With DFT (PBEsol), we obtain for Ag randomly substituted for W in W [Im-3m, no. 229] (3.0 per 100 lattice sites) a typical dNN(Ag–Ag) of 5.35 Å, a typical distance d(Ag–W) to the closest W atom of 2.76 Å and a typical dNN(W–W) of 2.70 Å.
Calculations on Ag randomly substituted for Al in Al3Sc [Pm-3m, no. 221] (5.8 per 100 lattice sites, or 8% of the Al sites) with DFT (PBEsol) yield a typical dNN(Ag–Ag) of 3.31 Å, a typical distance d(Ag–Sc) to the closest Sc atom of 2.93 Å, a typical distance d(Ag–Al) to the closest Al atom of 2.83 Å, a typical dNN(Sc–Sc) of 4.02 Å, a typical distance d(Sc–Al) to the closest Al atom of 2.84 Å and a typical dNN(Al–Al) of 2.86 Å.